Relaxed structures from a DFT study of Ru(acac) adsorbed on Al-terminated RuAl(100) precovered with 13.6 O per nm²

They can include metastable forms and reference structures, such as a clean host or a free molecule. Learned potentials proposed many of the starting structures, and made any amorphous part.

A slab (Al72C5H7O24Ru55), relaxed in rev-vdW-DF2 with the first 72 atoms held:
163
Lattice="12.6974 0 0 0 12.6974 0 0 0 27.5" pbc="T T F"
Al 0 0 6
Al 4.233 0 6
Al 8.465 0 6
Al 2.116 2.116 6
Al 6.349 2.116 6
Al 10.581 2.116 6
Al 0 4.233 6
Al 4.233 4.233 6
Al 8.465 4.233 6
Al 2.116 6.349 6
Al 6.349 6.349 6
Al 10.581 6.349 6
Al 0 8.465 6
Al 4.233 8.465 6
Al 8.465 8.465 6
Al 2.116 10.581 6
Al 6.349 10.581 6
Al 10.581 10.581 6
Ru 2.116 0 7.496
Ru 6.349 0 7.496
Ru 10.581 0 7.496
Ru 0 2.116 7.496
Ru 4.233 2.116 7.496
Ru 8.465 2.116 7.496
Ru 2.116 4.233 7.496
Ru 6.349 4.233 7.496
Ru 10.581 4.233 7.496
Ru 0 6.349 7.496
Ru 4.233 6.349 7.496
Ru 8.465 6.349 7.496
Ru 2.116 8.465 7.496
Ru 6.349 8.465 7.496
Ru 10.581 8.465 7.496
Ru 0 10.581 7.496
Ru 4.233 10.581 7.496
Ru 8.465 10.581 7.496
Al 0 0 8.993
Al 4.233 0 8.993
Al 8.465 0 8.993
Al 2.116 2.116 8.993
Al 6.349 2.116 8.993
Al 10.581 2.116 8.993
Al 0 4.233 8.993
Al 4.233 4.233 8.993
Al 8.465 4.233 8.993
Al 2.116 6.349 8.993
Al 6.349 6.349 8.993
Al 10.581 6.349 8.993
Al 0 8.465 8.993
Al 4.233 8.465 8.993
Al 8.465 8.465 8.993
Al 2.116 10.581 8.993
Al 6.349 10.581 8.993
Al 10.581 10.581 8.993
Ru 2.116 0 10.489
Ru 6.349 0 10.489
Ru 10.581 0 10.489
Ru 0 2.116 10.489
Ru 4.233 2.116 10.489
Ru 8.465 2.116 10.489
Ru 2.116 4.233 10.489
Ru 6.349 4.233 10.489
Ru 10.581 4.233 10.489
Ru 0 6.349 10.489
Ru 4.233 6.349 10.489
Ru 8.465 6.349 10.489
Ru 2.116 8.465 10.489
Ru 6.349 8.465 10.489
Ru 10.581 8.465 10.489
Ru 0 10.581 10.489
Ru 4.233 10.581 10.489
Ru 8.465 10.581 10.489
Al 0.019 0.049 11.93
Al 6.288 2.128 11.949
Al 10.527 2.19 11.945
Al 0.059 4.219 11.91
Al 4.134 4.19 11.943
Al 6.41 6.389 11.908
Al 10.567 10.543 11.927
Al 2.117 10.634 11.865
Al 8.476 12.634 11.922
Al 4.219 0.003 12.009
Al 2.08 2.112 12.036
Al 8.468 4.204 11.996
Al 10.524 6.453 11.954
Al 4.313 8.341 11.98
Al 12.669 8.441 11.992
Al 8.514 8.451 12.009
Al 6.371 10.567 12.003
Al 2.181 6.343 12.055
Ru 6.422 0.029 13.416
Ru 10.625 -0.001 13.367
Ru 8.356 1.947 13.414
Ru 12.568 2.16 13.403
Ru 6.21 4.303 13.385
Ru 10.733 4.422 13.409
Ru 12.547 6.242 13.433
Ru 8.483 6.289 13.423
Ru 6.41 8.468 13.387
Ru 2.26 8.653 13.421
Ru 4.085 10.418 13.438
Ru 0.042 10.587 13.397
Ru 4.192 2.095 13.457
Ru 2.081 4.248 13.483
Ru 8.569 10.569 13.508
Ru 2.057 12.633 13.484
Ru 4.515 6.157 13.664
Ru 10.624 8.63 13.706
O 1.124 7.3 14.795
O 5.294 11.622 14.895
O 9.531 3.127 14.969
Al 8.137 4.2 15.018
Al 10.578 1.73 15.247
Al 6.107 2.254 15.188
Al 0.052 4.141 15.204
Ru 11.195 11.308 15.164
O 7.248 0.898 15.295
Al 2.561 6.285 15.322
Al 0.021 8.662 15.287
Al 3.792 12.625 15.318
Al 6.239 10.146 15.437
Al 8.543 12.382 15.378
O 11.504 5.372 15.522
Al 10.368 6.796 15.522
O 6.814 8.361 15.46
Al 0.82 1.144 15.632
Al 1.359 11.252 15.583
O 4.449 1.648 15.698
O 12.175 2.455 15.74
O 1.748 4.611 15.719
O 8.723 5.767 15.694
Al 5.036 7.64 15.865
Al 9.409 9.514 15.906
O 7.917 10.728 15.99
Al 3.078 3.081 16.077
Al 5.465 4.922 16.091
O 9.883 0.442 16.25
O 6.801 3.651 16.163
O 0.047 12.299 16.241
Al 7.688 7.083 16.315
O 1.292 9.561 16.272
O 3.256 7.582 16.441
Al 3.113 9.46 16.39
O 3.011 11.339 16.396
O 4.903 9.411 16.458
O 1.976 1.896 16.655
O 11.853 7.833 16.739
O 9.172 7.94 16.738
O 4.112 4.217 16.849
O 6.113 6.427 16.854
O 10.457 10.345 17.208
C 11.971 7.898 18.053
C 11.143 10.258 18.305
H 11.777 5.809 18.4
H 0.746 6.384 18.351
H 11.979 12.166 18.477
C 12.432 6.641 18.71
C 11.728 9.059 18.77
C 11.294 11.527 19.066
H 10.337 12.067 19.109
H 12.44 6.715 19.804
H 12.045 9.06 19.813
H 11.71 11.371 20.068

A slab (Al72C5H7O24Ru55), relaxed in rev-vdW-DF2 with the first 72 atoms held:
163
Lattice="12.6974 0 0 0 12.6974 0 0 0 27.5" pbc="T T F"
Al 0 0 6
Al 4.233 0 6
Al 8.465 0 6
Al 2.116 2.116 6
Al 6.349 2.116 6
Al 10.581 2.116 6
Al 0 4.233 6
Al 4.233 4.233 6
Al 8.465 4.233 6
Al 2.116 6.349 6
Al 6.349 6.349 6
Al 10.581 6.349 6
Al 0 8.465 6
Al 4.233 8.465 6
Al 8.465 8.465 6
Al 2.116 10.581 6
Al 6.349 10.581 6
Al 10.581 10.581 6
Ru 2.116 0 7.496
Ru 6.349 0 7.496
Ru 10.581 0 7.496
Ru 0 2.116 7.496
Ru 4.233 2.116 7.496
Ru 8.465 2.116 7.496
Ru 2.116 4.233 7.496
Ru 6.349 4.233 7.496
Ru 10.581 4.233 7.496
Ru 0 6.349 7.496
Ru 4.233 6.349 7.496
Ru 8.465 6.349 7.496
Ru 2.116 8.465 7.496
Ru 6.349 8.465 7.496
Ru 10.581 8.465 7.496
Ru 0 10.581 7.496
Ru 4.233 10.581 7.496
Ru 8.465 10.581 7.496
Al 0 0 8.993
Al 4.233 0 8.993
Al 8.465 0 8.993
Al 2.116 2.116 8.993
Al 6.349 2.116 8.993
Al 10.581 2.116 8.993
Al 0 4.233 8.993
Al 4.233 4.233 8.993
Al 8.465 4.233 8.993
Al 2.116 6.349 8.993
Al 6.349 6.349 8.993
Al 10.581 6.349 8.993
Al 0 8.465 8.993
Al 4.233 8.465 8.993
Al 8.465 8.465 8.993
Al 2.116 10.581 8.993
Al 6.349 10.581 8.993
Al 10.581 10.581 8.993
Ru 2.116 0 10.489
Ru 6.349 0 10.489
Ru 10.581 0 10.489
Ru 0 2.116 10.489
Ru 4.233 2.116 10.489
Ru 8.465 2.116 10.489
Ru 2.116 4.233 10.489
Ru 6.349 4.233 10.489
Ru 10.581 4.233 10.489
Ru 0 6.349 10.489
Ru 4.233 6.349 10.489
Ru 8.465 6.349 10.489
Ru 2.116 8.465 10.489
Ru 6.349 8.465 10.489
Ru 10.581 8.465 10.489
Ru 0 10.581 10.489
Ru 4.233 10.581 10.489
Ru 8.465 10.581 10.489
Al 10.58 10.593 11.829
Al 4.21 0.039 11.916
Al 10.582 2.143 11.864
Al 0.021 4.233 11.948
Al 8.477 4.268 11.926
Al 6.432 6.35 11.883
Al 4.17 8.55 11.938
Al 6.354 2.049 11.993
Al 2.095 2.066 12.041
Al 4.182 4.237 11.996
Al 2.173 6.275 11.996
Al 10.55 6.449 12.005
Al 12.654 8.426 11.958
Al 8.443 8.47 12.018
Al 2.11 10.521 11.99
Al 6.419 10.528 11.99
Al 0.073 12.67 11.972
Al 8.396 12.694 11.992
Ru 6.354 4.251 13.318
Ru 10.626 0.006 13.373
Ru 4.241 2.097 13.412
Ru 12.578 2.092 13.368
Ru 8.571 2.165 13.371
Ru 10.572 4.268 13.443
Ru 8.484 6.361 13.442
Ru 2.075 8.344 13.402
Ru 12.601 10.476 13.421
Ru 4.313 10.695 13.404
Ru 2.082 4.19 13.456
Ru 12.662 6.316 13.463
Ru 4.481 6.486 13.482
Ru 6.159 8.312 13.489
Ru 8.75 10.639 13.512
Ru 2.156 12.529 13.484
Ru 10.555 8.745 13.632
Ru 6.156 12.472 13.568
O 7.43 1.094 15.033
Al 6.214 2.348 14.976
Al 12.681 4.056 15.007
Al 8.296 4.313 14.967
O 1.181 7.13 14.976
O 11.475 5.42 15.085
O 9.623 3.168 15.166
Al 10.618 1.702 15.311
Al 0.069 8.576 15.266
Ru 11.017 11.383 15.266
Al 2.7 6.046 15.424
Al 10.341 6.934 15.432
Al 8.449 12.396 15.437
Al 3.747 0.438 15.544
O 6.613 8.797 15.519
Al 0.992 11.134 15.532
Al 0.796 1.136 15.555
Al 5.455 5.189 15.64
O 2.696 11.644 15.556
O 5.296 12.192 15.632
O 4.605 2.094 15.707
O 1.601 4.453 15.7
O 8.821 5.853 15.708
Al 2.962 9.313 15.748
O 12.22 2.451 15.839
Al 3.089 3.216 15.767
O 6.739 3.886 15.848
Al 7.655 7.292 15.764
Al 6.027 10.579 15.799
Al 9.158 9.832 16.09
Al 5.074 7.95 16.167
O 9.844 0.434 16.281
O 2.329 1.629 16.299
O 3.909 4.729 16.34
O 3.354 7.519 16.331
O 1.254 9.547 16.349
O 12.695 12.389 16.277
O 7.726 10.992 16.42
O 9.051 8.123 16.478
O 4.583 9.672 16.537
O 6.168 6.573 16.577
O 11.69 7.744 16.616
O 10.376 10.359 17.389
C 11.835 7.728 17.955
H 0.497 6.084 18.066
H 11.491 5.645 18.239
C 11.165 10.135 18.383
C 12.24 6.408 18.515
H 12.122 11.995 18.563
C 11.688 8.855 18.727
C 11.509 11.332 19.203
H 10.598 11.899 19.447
H 12.338 6.431 19.606
H 12.047 8.772 19.754
H 12.068 11.079 20.11

A slab (Al72O22Ru54), relaxed in rev-vdW-DF2 with the first 72 atoms held:
148
Lattice="12.6974 0 0 0 12.6974 0 0 0 27.5" pbc="T T F"
Al 0 0 6
Al 4.233 0 6
Al 8.465 0 6
Al 2.116 2.116 6
Al 6.349 2.116 6
Al 10.581 2.116 6
Al 0 4.233 6
Al 4.233 4.233 6
Al 8.465 4.233 6
Al 2.116 6.349 6
Al 6.349 6.349 6
Al 10.581 6.349 6
Al 0 8.465 6
Al 4.233 8.465 6
Al 8.465 8.465 6
Al 2.116 10.581 6
Al 6.349 10.581 6
Al 10.581 10.581 6
Ru 2.116 0 7.496
Ru 6.349 0 7.496
Ru 10.581 0 7.496
Ru 0 2.116 7.496
Ru 4.233 2.116 7.496
Ru 8.465 2.116 7.496
Ru 2.116 4.233 7.496
Ru 6.349 4.233 7.496
Ru 10.581 4.233 7.496
Ru 0 6.349 7.496
Ru 4.233 6.349 7.496
Ru 8.465 6.349 7.496
Ru 2.116 8.465 7.496
Ru 6.349 8.465 7.496
Ru 10.581 8.465 7.496
Ru 0 10.581 7.496
Ru 4.233 10.581 7.496
Ru 8.465 10.581 7.496
Al 0 0 8.993
Al 4.233 0 8.993
Al 8.465 0 8.993
Al 2.116 2.116 8.993
Al 6.349 2.116 8.993
Al 10.581 2.116 8.993
Al 0 4.233 8.993
Al 4.233 4.233 8.993
Al 8.465 4.233 8.993
Al 2.116 6.349 8.993
Al 6.349 6.349 8.993
Al 10.581 6.349 8.993
Al 0 8.465 8.993
Al 4.233 8.465 8.993
Al 8.465 8.465 8.993
Al 2.116 10.581 8.993
Al 6.349 10.581 8.993
Al 10.581 10.581 8.993
Ru 2.116 0 10.489
Ru 6.349 0 10.489
Ru 10.581 0 10.489
Ru 0 2.116 10.489
Ru 4.233 2.116 10.489
Ru 8.465 2.116 10.489
Ru 2.116 4.233 10.489
Ru 6.349 4.233 10.489
Ru 10.581 4.233 10.489
Ru 0 6.349 10.489
Ru 4.233 6.349 10.489
Ru 8.465 6.349 10.489
Ru 2.116 8.465 10.489
Ru 6.349 8.465 10.489
Ru 10.581 8.465 10.489
Ru 0 10.581 10.489
Ru 4.233 10.581 10.489
Ru 8.465 10.581 10.489
Al 12.662 0.06 11.809
Al 2.173 2.158 11.912
Al 6.279 2.154 11.935
Al 0.043 4.197 11.908
Al 4.129 4.184 11.935
Al 6.402 6.4 11.91
Al 10.519 10.514 11.937
Al 8.533 12.682 11.921
Al 10.587 2.1 12.037
Al 8.471 4.21 11.979
Al 2.169 6.318 12.037
Al 10.524 6.433 11.952
Al 4.346 8.336 12.004
Al 8.526 8.45 12.005
Al 0.015 8.5 12.002
Al 6.315 10.562 11.973
Al 2.067 10.657 11.966
Al 4.176 12.686 12.029
Ru 6.428 0.095 13.378
Ru 8.336 2.018 13.395
Ru 0.155 2.062 13.442
Ru 4.185 2.077 13.449
Ru 6.191 4.323 13.382
Ru 10.731 4.369 13.426
Ru 12.548 6.212 13.418
Ru 8.466 6.276 13.415
Ru 6.463 8.46 13.435
Ru 2.29 8.563 13.405
Ru 4.11 10.423 13.428
Ru 8.403 10.642 13.367
Ru 12.612 10.869 13.423
Ru 1.841 0.159 13.528
Ru 2.046 4.214 13.481
Ru 10.741 12.504 13.52
Ru 4.463 6.114 13.634
Ru 10.677 8.501 13.6
O 1.098 7.293 14.79
O 5.32 11.698 14.864
O 9.53 3.139 14.959
Al 8.126 4.208 15.024
Al 0.083 8.8 14.994
Al 10.862 1.969 15.089
Al 6.069 2.28 15.207
Al 8.562 12.488 15.155
Al 3.8 12.672 15.209
Al 12.694 4.171 15.344
Al 2.528 6.276 15.326
Al 6.301 10.222 15.316
O 7.289 1 15.353
Al 10.334 6.764 15.44
Al 9.049 9.233 15.401
O 7.246 8.557 15.491
O 10.16 0.405 15.56
O 4.375 1.715 15.722
O 1.742 4.6 15.716
O 11.594 5.53 15.659
O 8.692 5.767 15.715
Al 4.955 7.658 15.692
O 8.052 10.857 15.78
Al 1.177 11.433 15.808
Al 5.479 5.006 16.024
Al 3.078 3.174 16.195
O 6.77 3.7 16.156
O 4.928 9.419 16.224
Al 3.067 9.521 16.162
O 1.196 9.635 16.197
O 2.981 11.388 16.239
O 12.09 2.655 16.273
O 3.22 7.655 16.339
Al 7.757 7.116 16.413
Al 0.616 1.431 16.714
O 6.1 6.568 16.727
O 9.364 7.929 16.677
O 4.119 4.38 16.824
O 0.264 12.483 16.829
O 2.068 2.157 17.126
